Simulation summary

Al4PAs2Sb [P-4m2] | PET-OMat-S (machine-learned potential) | c44 46.95 GPa | Hill-averaged Poisson ratio 0.262 | hardness (Vickers, empirical estimate) 5.553 GPa | isotropic aggregate V_P 5.707 km s⁻¹ | polycrystalline shear wave velocity 3.243 km s⁻¹ | Debye temperature Θ_D from the average sound velocity 370.2 K
ScAgCd₂ [No. 225] | r²SCAN | mass per unit volume 7.976 g/cc | mean nearest-neighbour distance 2.945 Å | cell length a 6.801 Å | average of the 8 shortest interatomic distances from the Cd site 2.945 Å
MnFeZn₄ [No. 123], +1.6% uniaxial strain along [100], other dimensions held | PBEsol | lowest Γ-point phonon frequency excluding acoustic modes (imaginary reported as negative) 71.19 1/cm
Ti₂HfC [No. 194] | r²SCAN | phonon-limited basal-plane resistivity at 300 K 33.55 uOhm cm | phonon-limited resistivity along the c axis at 300 K 75.45 uOhm cm | λ_ep 0.444 | electron mean free path λ (300 K) 4.926 nm
Mg2PtZn [P4/mmm] | PBEsol | bulk elastic modulus 94 GPa
BaScZn₄ [No. 47] | HSE06 | computed energy band gap 0.00 eV
ZrGa2-type TiAl₂, -2% biaxial strain in the (100) plane | PBEsol | lowest Γ-point phonon frequency excluding acoustic modes (imaginary reported as negative) 217.5 1/cm
MgHg2Zn3S6 [P3m1], at 1.5 GPa | PBEsol+U | computed energy band gap 0.84 eV
Sr₂Pd₃Ge [No. 166] | vdW-DF-cx | average volume per atom 20.0 Å³/atom
NbS₂ [No. 8] | r2SCAN+D3(BJ) | average volume per atom 19.4 Å³/atom
TaRuRh₂ [No. 123] | PBEsol | D(E) averaged from about 0.2 eV below to about 0.2 eV above E_F 0.779 states/eV per atom | average band velocity magnitude at E_F 4.740 10⁵ m/s | shear modulus (VRH average) 164.6 GPa | E_VRH 417.0 GPa | c11 435.4 GPa | c12 241.4 GPa
LaNiGa [No. 12] | SevenNet-l3i5 (machine-learned potential) | shear modulus (VRH average) 13.83 GPa | E_VRH 38.78 GPa | Hill-averaged Poisson ratio 0.403 | isotropic aggregate V_P 3.421 km s⁻¹ | polycrystalline shear wave velocity 1.382 km s⁻¹ | Debye temperature Θ_D from the average sound velocity 170.4 K
SrLaSbS [No. 160] | HSE06 | ΔH_f -1.81 eV/atom
CuGa₂AsS₂ [No. 119] | PBEsol | average volume per atom 19.7 Å³/atom
1T-VSe₂, +1.5% shear strain between [1-100] and [11-20] | HISS | computed energy band gap 0.00 eV
InBiO₂ [No. 194], -3.6% biaxial strain in the (11-20) plane | r2SCAN+SOC | D(E) averaged from about 0.2 eV below to about 0.2 eV above E_F 0.155 states/eV per atom | avg. in-plane stress (+ = tension) -8.915 GPa
LiCdBiF₆ [No. 143] | r²SCAN | average volume per atom 11.9 Å³/atom
TaNb₂N₃ [No. 123] | r2SCAN+SOC (remark: doubtful: the cell and its end members may not have kept one structure) | mixing enthalpy with respect to Pm-3m NbN and Pm-3m TaN -3.587 meV per atom
Be₂RuH₆ [No. 225] | BLYP | m_h* (harmonic average over directions) 0.524 m₀
LaSc2Zn [P4mm] | PBEsol | lowest Γ-point phonon frequency excluding acoustic modes (imaginary reported as negative) 87.30 1/cm | phonon-limited basal-plane resistivity at 300 K 77.08 uOhm cm | phonon-limited resistivity along the c axis at 300 K 160.0 uOhm cm | λ_ep 0.629 | electron mean free path λ (300 K) 1.802 nm
ScPdGa [No. 187] | BLYP | D(E) averaged from about 0.2 eV below to about 0.2 eV above E_F 0.640 states/eV per atom | average band velocity magnitude at E_F 4.177 10⁵ m/s
Be₂C₃ [No. 58] | HSE06 | computed minimum direct energy gap 3.075 eV
YPdP [No. 194], +1% biaxial strain in the (0001) plane | r²SCAN | average volume per atom 19.0 Å³/atom
Ca₂La₄Pd₅Pt [No. 139] | r²SCAN | mass per unit volume 7.945 g/cc | mean nearest-neighbour distance 3.116 Å | cell length a 5.133 Å | c-axis length 21.62 Å | mean nearest-neighbour (NN) distance of palladium for a coordination number of 8 3.132 Å | mean nearest-neighbour (NN) distance of platinum for a coordination number of 8 3.157 Å
K₂AlTlI₆ [No. 146], on the lattice of K2ScTlI6 | PBEsol (remark: without LO-TO splitting) | highest Γ-point phonon frequency 217 1/cm
CaAgSiGe₂ [No. 107] | MS2 (remark: doubtful: it includes the strain energy of another functional's geometry) | ΔH_f -0.18 eV/atom
HfZr₂N₃ [No. 187], on the lattice of HfNb2N3 | MS2 | D(E) averaged from about 0.4 eV below to about 0.4 eV above E_F 0.296 states/eV per atom
GeO₂ [No. 62] | G0W0+BSE | 589 nm refractive index with excitonic contributions included 1.859 [observed: GeO2 (amorphous): refractive index = 1.608 (at 589 nm, 293 K)]
Ga₄N₃As [No. 8] | HSE06 | computed energy band gap 0.00 eV
WTaNbRu3 [P4mm] | MACE-MPA-0 (machine-learned potential) | bulk elastic modulus 205 GPa
Cd₆SeS₃Te₂ [No. 5], +1.2% shear strain between [100] and [010] | HSE06 | mean nearest-neighbour distance 2.619 Å | minimum first-shell distance around S 2.571 Å | longest S bond length in the first coordination shell 2.592 Å
PbB₂ZrS₅O [No. 1] | HSE06 | computed energy band gap 2.38 eV